Calculated properties

Q: What does r2SCAN+rVV10 give for one CO2 molecule in glassy SiO2 (bottleneck of one cell, ring = 9 Si + 9 O, d(bottleneck center–nearest atom) = 2.2 Å in the unperturbed host, guest–host d_min = 2.49 Å for C···O) (remark: not checked against measurements; a learned potential made the glass)?
A: The Ea for permeation (highest transition state on the easiest route through the glass vs. the free gas) is 0.47 eV, the diffusion barrier (highest point on the lowest-barrier path through the glass, relative to the lowest-energy site) is 0.94 eV and the ΔE_ZPE for the barrier to permeation is 0.04 eV.